DFT results

TlInVBr$_{6}$ (space group P$\bar{3}$1c, #163) | r2SCAN+U+rVV10 | electron effective mass 1.60 m_e
Rb$_{3}$H$_{2}$I$_{3}$ (space group P$\bar{1}$, #2) | r2SCAN+rVV10 | electron effective mass 0.50 m_e
CoPt$_{3}$O$_{6}$ (space group Cmmm, #65) | r2SCAN+U | electron effective mass 2.20 m_e
PaOBr (space group R$\bar{3}$m, #166) | r2SCAN+rVV10 | electron effective mass 3.60 m_e
SrMg$_{3}$(P$_{2}$O$_{7}$)$_{2}$ (space group P2$_{1}$/c, #14) | r2SCAN | electron effective mass 0.50 m_e
Tl$_{3}$Bi$_{2}$ScTe$_{6}$ (space group C2/m, #12) | r2SCAN+rVV10 | electron effective mass 0.33 m_e
RbLiMg(BH4)4 (space group Aea2) | r2SCAN | electron effective mass 1.10 m_e
Lu$_{2}$SnAt$_{2}$ (space group R$\bar{3}$m, #166) | r2SCAN+rVV10 | electron effective mass 0.34 m_e
RbIBr4 (space group C2/c) | r2SCAN+rVV10 | electron effective mass 2.50 m_e
MgSO$_{3}$·6H$_{2}$O (space group R3, #146) | r2SCAN+rVV10 | electron effective mass 0.91 m_e
monoclinic Rb₂WBr₆ (rubidium tungsten bromide) (space group C2/m) | r2SCAN+U+rVV10 | electron effective mass 4.40 m_e
KH$_{2}$PO$_{4}$ (space group Cc, #9) | r2SCAN | electron effective mass 0.54 m_e
K3CuCd2F9 (space group C2/m) | r2SCAN | electron effective mass 7.20 m_e
Cs$_{2}$HfO$_{3}$ (space group Cmcm, #63) | r2SCAN | electron effective mass 0.86 m_e
Sr$_{2}$GaRhO$_{5}$ (space group Cmc2$_{1}$, #36) | r2SCAN | electron effective mass 1.00 m_e
Y$_{3}$RuO$_{7}$ (space group Amm2, #38) | r2SCAN | electron effective mass 0.96 m_e